Calculated properties

| Crystal | Space group | System | Theory | Remark | Result |
|---|---|---|---|---|---|
| VHf2C2N | Imm2, no. 44 | - | PET-MAD-S 1.6 (machine-learned potential) | - | energy of formation -1.2 eV per atom |
| Co2TaSi2 | I4/mmm | -2.4% biaxial strain in the (100) plane | PBEsol | - | calculated band gap 0.0 eV |
| InSe | I4/mmm | - | AM05 | - | density of states within about 0.2 eV of the Fermi level 0.143 states/eV per atom |
| InAl2Co4Mn | Pmmm, no. 47 | - | AM05 | doubtful: it includes the strain energy of another functional's geometry | energy of formation -0.2 eV per atom |